First-principles data

the gas-phase dissociation HiPr-fmd⁺ → CH3CHNCHNHCH(CH3)2 + CH3⁺ (parent molecule: N,N'-diisopropylformamidine) was studied in ωB97M-V//ωB97X-D3(BJ) (remark: not checked against measurements), where its dissociation energy at 0 K equals 5.13 eV.

Within ωB97M-V//ωB97X-D3(BJ), the gas-phase dissociation HfCl4(PH3)⁺ → HfCl4 + PH3⁺ (remark: not checked against measurements) is found to have a dissociation energy at 0 K of 0.50 eV.

Within ωB97M-V//ωB97X-D3(BJ), the gas-phase H-loss channel [ReH3]⁺ → [ReH2]⁺ + H (remark: not checked against measurements) is found to have a dissociation energy at 0 K of 2.52 eV.

the gas-phase dissociation InMe(OtBu)⁺ → In(OtBu)⁺ + CH3 was studied in ωB97M-V//ωB97X-D3(BJ) (remark: not checked against measurements), where its dissociation energy at 0 K equals 2.53 eV.

Within ωB97M-V//ωB97X-D3(BJ), the gas-phase dissociation TiF4(CO)⁺ (in loosely held pieces) → TiF4 + CO⁺ (remark: not checked against measurements; DFT may falsely share the charge between the ion's pieces) is found to have a dissociation energy at 0 K of 1.96 eV.

Within ωB97M-V//ωB97X-D3(BJ), the gas-phase dissociation thd⁺ (rearranged) → (CH3)3CCCHC(O)C(CH3)3 + O⁺ (parent molecule: the neutral radical of the 2,2,6,6-tetramethyl-3,5-heptanedionato ligand) (remark: not checked against measurements) is found to have a dissociation energy at 0 K of 13.15 eV.

Within ωB97M-V//ωB97X-D3(BJ), the gas-phase dissociation InMe2(OH2)⁻ (in loosely held pieces) → InMe(OH2) + CH3⁻ (remark: not checked against measurements) is found to have a dissociation energy at 0 K of 2.47 eV.

Within ωB97M-V//ωB97X-D3(BJ), the gas-phase dissociation AlH(NEt2)⁺ → AlH + NEt2⁺ (rearranged) (remark: not checked against measurements) is found to have a dissociation energy at 0 K of 1.42 eV.

Within ωB97M-V//ωB97X-D3(BJ), the gas-phase reaction SnH2(NH3)⁻ (weakly bound complex) → SnH2⁻ + NH3 (remark: not checked against measurements) is found to have a dissociation energy at 0 K of 0.22 eV.

Within ωB97M-V//ωB97X-D3(BJ), cleavage of free AlF2⁺ into AlF and F with the charge retained on the F fragment (remark: not checked against measurements) is found to have a dissociation energy at 0 K of 13.16 eV.

the unimolecular decomposition of the isolated GaBr3(CO) cation to GaBr3 + CO⁺ was studied in ωB97M-V//ωB97X-D3(BJ) (remark: not checked against measurements), where its dissociation energy at 0 K equals 4.48 eV.

Within ωB97M-V//ωB97X-D3(BJ), the gas-phase dissociation CoCl(CO)2⁻ → Co(CO)2 + Cl⁻ (remark: not checked against measurements; the double hybrid and the other functionals disagree; unsure, as CCSD(T) disagrees; spin-contaminated) is found to have a dissociation energy at 0 K of 1.91 eV.

formation of the ReO⁻ product ion from gas-phase ReO(OH)⁻ by OH loss was studied in ωB97M-V//ωB97X-D3(BJ) (remark: not checked against measurements), where its dissociation energy at 0 K equals 5.11 eV.

Within ωB97M-V//ωB97X-D3(BJ), H⁺ loss from the rearranged gas-phase CHF2CH2⁺ ion to give CHF2CH (parent molecule: 2,2-difluoroethyl radical) (remark: not checked against measurements) is found to have a dissociation energy at 0 K of 10.74 eV.

PtCl(CO)⁻(g) → Pt(CO)(g) + Cl⁻(g) was studied in ωB97M-V//ωB97X-D3(BJ) (remark: not checked against measurements; includes a large, rough spin-orbit shift; unsure, as CCSD(T) disagrees), where its dissociation energy at 0 K equals 3.05 eV.

Within ωB97M-V//ωB97X-D3(BJ), the gas-phase dissociation HfF2(NMe2)2⁻ → HfF(NMe2)2⁻ + F (remark: not checked against measurements; the ion is at best metastable; a dipole-bound anion wouldn't show in this basis) is found to have a dissociation energy at 0 K of 6.46 eV.

Within ωB97M-V//ωB97X-D3(BJ), the gas-phase dissociation CF2Cl2⁻ (much stretched) → CFCl2⁻ + F (remark: not checked against measurements) is found to have a dissociation energy at 0 K of 3.50 eV.

the gas-phase dissociation CoCl2(tmeda)⁻ → CoCl2⁻ + tmeda (tmeda: tetramethylethylenediamine) was studied in ωB97M-V//ωB97X-D3(BJ) (remark: not checked against measurements), where its dissociation energy at 0 K equals 0.34 eV.

Within ωB97M-V//ωB97X-D3(BJ), the gas-phase dissociation SnCl2(py)⁻ → SnCl(py) + Cl⁻ (py: pyridine) (remark: not checked against measurements) is found to have a dissociation energy at 0 K of 1.56 eV.

the gas-phase dissociation GeH2(NMe2)2⁺ → GeH(NMe2)2⁺ + H was studied in ωB97M-V//ωB97X-D3(BJ) (remark: not checked against measurements), where its dissociation energy at 0 K equals 1.83 eV.

Within ωB97M-V//ωB97X-D3(BJ), the gas-phase dissociation Zn(SMe)⁺ → Zn⁺ + SMe (remark: not checked against measurements) is found to have a dissociation energy at 0 K of 2.57 eV.

the gas-phase dissociation InMe(O2CH)⁻ → InMe⁻ + O2CH was studied in ωB97M-V//ωB97X-D3(BJ) (remark: not checked against measurements), where its dissociation energy at 0 K equals 4.83 eV.

Within ωB97M-V//ωB97X-D3(BJ), the gas-phase dissociation HfCp2H2⁺ (rearranged) → HfCpH2⁺ + Cp (remark: not checked against measurements) is found to have a dissociation energy at 0 K of 4.36 eV.

the gas-phase dissociation PtF5⁻ → PtF4 + F⁻ was studied in ωB97M-V//ωB97X-D3(BJ) (remark: not checked against measurements), where its dissociation energy at 0 K equals 3.83 eV.